| Crystal | Space group | Theory | Remark | Result |
|---|---|---|---|---|
| Ba2I3Br | P-3m1 | HSE06 | doubtful: two programs disagree under PBEsol | calculated smallest direct gap 3.615 eV |
| In3Al2N3As2 | Cm, no. 8 | PET-OMat-S (machine-learned potential) | - | shear modulus (Hill average) 42.70 GPa; Young's modulus (Hill average) 110.6 GPa; Poisson's ratio (Hill average) 0.296; Vickers hardness (empirical estimate) 6.447 GPa; longitudinal speed of sound in a polycrystal 5.206 km/s; transverse speed of sound in a polycrystal 2.804 km/s |